compound; system; method; remark; change in defect formation energy at -1.5% volumetric strain under hydrostatic deformation, charge state -1, Fermi level at the VBM [meV]; change in defect formation energy at +1.5% volumetric strain under hydrostatic deformation, charge state -1, Fermi level at the VBM [meV]; formation energy shift for q = -1 at E_F = E_V under -2% in-plane biaxial strain on (001), energetically preferred orientation [meV]; formation energy shift for q = -1 at E_F = E_V under +2% in-plane biaxial strain on (001), energetically preferred orientation [meV]; E_form(ε = -1%) − E_form(ε = 0), uniaxial σ ∥ [110], q = -1, E_F = E_V, lowest-energy orientation [meV]; E_form(ε = +1%) − E_form(ε = 0), uniaxial σ ∥ [110], q = -1, E_F = E_V, lowest-energy orientation [meV]
cubic BAs; pair made of a vacant boron site and a substitutional beryllium impurity at the boron site, in its lowest form at each charge; HSE; "the spin is unsure; not checked against measurements"; 23; -34; -492; -481; -236; -120